Calculated properties

Formula & Symmetry & Theory & (S²σ)_max along the best-performing axis (n-type, T = 600 K, AMSET) [μW/(cm K²)] & n-type electrical conductivity from AMSET at a carrier density of 10¹⁹ cm⁻³ and T = 600 K [S/cm] & AMSET-calculated mobility at 600 K for an electron concentration of 10¹⁹ cm⁻³ [cm²/Vs] \\
\hline
Sn$_2$BeMgP$_4$ & I$\bar{4}$ & AMSET without the carriers' screening of phonons (r2SCAN's bands fitted to HSE06's, with spin-orbit coupling) & 53.7 & 92 & 57 \\